AlTe (aluminum monotelluride) [P63/mmc, hexagonal], neutral vacant Al site (Vac_{Al})
functional: r2SCAN+rVV10
change in net spin moment caused by a single vacancy: 0.00 μ_B

GaN3Y4 [P63/mmc, hexagonal], neutral vacant Ga site (Vac_{Ga})
functional: r²SCAN
change in net spin moment caused by a single vacancy: 0.00 μ_B

PbSc2Se4 [Pnma, orthorhombic], neutral vacant Se site (Vac_{Se})
functional: r2SCAN+rVV10
change in net spin moment caused by a single vacancy: 0.00 μ_B

LiVO3 [P21/c], neutral O vacancy
functional: r2SCAN+U
change in net spin moment caused by a single vacancy: 2 μ_B

Au2Hf4Zn [I4/mmm, tetragonal], neutral vacant Zn site (Vac_{Zn})
functional: r²SCAN
change in net spin moment caused by a single vacancy: 0.00 μ_B

tetragonal lanthanum vanadate, neutral vacant O site (Va_{O})
functional: PBE0
change in net spin moment caused by a single vacancy: 0.00 μ_B

FeMnNi4Rh2 [I4/mmm, tetragonal], neutral vacant Ni site (Vac_{Ni})
functional: r²SCAN
change in net spin moment caused by a single vacancy: 0.08 μ_B

Al13Li12O26 [R-3, rhombohedral], neutral vacant O site (Vac_{O})
functional: r²SCAN
change in net spin moment caused by a single vacancy: 0.00 μ_B